1. BaAuAl₆ in P4/mmm: DFT-HSE06 density of states within about 0.4 eV of the Fermi energy 0.222 states/eV per atom
2. HfTiS₄ in P2₁: SevenNet-l3i5 (machine-learned potential) (remark: without LO-TO splitting) highest Γ-point phonon frequency 366 cm^-1
3. In₅AlN₃As₃ in P31m: BEEF-vdW density of states within about 0.4 eV of the Fermi energy 0.261 states/eV per atom
4. Cs₂LiBi in Cmcm, As substitutional on Bi, 1 out of 8: DFT (LDA) (remark: doubtful: it includes the strain energy of another functional's geometry) substitutional energy -0.05 eV
5. Sn2SiTe2SeS in Cm: HLE17 hole effective mass mh* harmonically averaged over directions 0.265 m_e
6. La₂Au₃CuAl₄ in P-4m2: DFT-PBEsol atomic volume 19.9 Å³/atom
7. IrSnS₄ in C2/m: r²SCAN+SOC (remark: doubtful: it includes the strain energy of another functional's geometry) E_f -0.45 eV atom⁻¹
8. Cu₂Al₃ in P-3m1: r²SCAN+SOC density of states within about 0.4 eV of the Fermi energy 0.226 states/eV per atom
9. CsLi₂Sb in Pmmn, (100) facet, 4.8 Å slab: DFT-PBEsol surface formation energy 0.38 J m⁻²
10. ScNiC₂ in P4/nmm, (100) facet, 5.0 Å slab: DFT-PBEsol surface formation energy 2.26 J m⁻²
11. Ru₆ZnSi₅ in C2/m, neutral Zn antisite on the Si site (site 2 of 3), 24-atom supercell, referenced to the pure elements: BEEF-vdW (remark: doubtful: it includes the strain energy of another functional's geometry) ΔEf 1.25 eV
12. alabandite (manganese sulfide): DFT-HSE06 maximum local spin moment 4.561 μ_B [expt.: ordered moment 5 μB (α, for Mn, low temperature, neutron diffraction)]
13. B8P2As2BiSb3 in Pm: DFT-HSE06 calculated band gap 0.96 eV
14. MgZn₂P₂ in P-3m1, (11-20) facet, 7.8 Å slab: DFT-HSE06 mean nearest-neighbour (NN) spacing 2.437 angstrom, vertical distance between the film's topmost and bottommost nuclei 6.171 angstrom, shortest interatomic distance d_min 2.372 angstrom
15. RuPtO₄ in P2₁/c, neutral interstitial N atom, supercell of 24 atoms: DFT-PBEsol density of states within about 0.4 eV of the Fermi energy 0.443 states/eV per atom
16. AgFeRh₄Ga₂ in P4/mmm: DFT-r2SCAN density of states within about 0.4 eV of the Fermi energy 0.443 states/eV per atom, degree of spin polarisation around EF -21.86 %, maximum local spin moment 3.384 μ_B